DFT results

Task: estimate the HSE (33% exact exchange) defect and phase energies in mass action result for (As, Al)-codoped ZnTe (10^18.62 and 10^18.5 cm⁻³, respectively) grown at 1000 °C and an anion share of 0.66.
Answer: log10 dopant solubility [cm^-3] 19.24 and dopant supersaturation -0.383 eV

Task: estimate the HSE06 result for Nd3BiO4Cl4 in Pmm2 (remark: 4f levels left out).
Answer: calculated band gap 4.93 eV